{"formula": "MnFe3", "sg": "P4/mmm, no. 123", "case": "+1% biaxial strain in the (110) plane", "xc": "PBE", "strain component in the direction normal to (110) [%]": -1.210}
{"formula": "LiZn3B", "sg": "P6/mmm, no. 191", "xc": "PBE", "ΔHf [eV per atom]": 0.2}
{"formula": "TiNbMoN3", "sg": "Imm2", "xc": "PET-OMat-S (machine-learned potential)", "remark": "without LO-TO splitting", "highest optical phonon frequency at Γ [1/cm]": 602}
{"formula": "Mn3NiSb3As5", "sg": "Pm, no. 6", "xc": "PET-OMat-S (machine-learned potential)", "remark": "not the ground state", "V/N [Å³ per atom]": 18}